DFT results

Tl3CoCl5 in #140 was studied in r²SCAN+U+rVV10, where its magnetization M equals 0.00 μB per atom. Within hybrid DFT (HSE06), LuBiWO6 in Cc is found to have a magnetization M of 0.00 μB per atom. Within DFT (r2SCAN), Ba2PuNbO6 in C2/m is found to have a magnetization M of 0.50 μB per atom. LiBi2SbO6 in #146 was studied in hybrid DFT (HSE06), where its magnetization M equals 0.00 μB per atom. Within hybrid DFT (HSE06), Ca3Ga2N4 in #15 is found to have a magnetization M of 0.00 μB per atom. defect chalcopyrite zinc indium telluride was studied in rev-vdW-DF2, where its magnetization M equals 0.00 μB per atom. Na5Ni3H12 in #229 was studied in DFT (PBE), where its magnetization M equals 0.00 μB per atom. Within DFT (PBE), Ca5SbAs2 in #140 is found to have a magnetization M of 0.12 μB per atom. Hf2W3Re in #194 was studied in DFT (r2SCAN), where its magnetization M equals 0.00 μB per atom. ThOsCl in #164 was studied in r²SCAN+rVV10 (remark: the magnetic order is undecided), where its magnetization M equals 0.05 μB per atom. Within DFT (r2SCAN), Rb3CrSe4 in #42 is found to have a magnetization M of 0.12 μB per atom. Within DFT (r2SCAN), Hf2Co2In in #65 is found to have a magnetization M of 0.00 μB per atom. Within r²SCANh, Li6NCl3 in #160 is found to have a magnetization M of 0.00 μB per atom. LiTaS3 in #63 was studied in DFT (r2SCAN), where its magnetization M equals 0.00 μB per atom. willemite-II trisilicon tetranitride was studied in DFT (r2SCAN), where its magnetization M equals 0.00 μB per atom. PdCrF6 in #2 was studied in r²SCAN+U, where its magnetization M equals 0.00 μB per atom.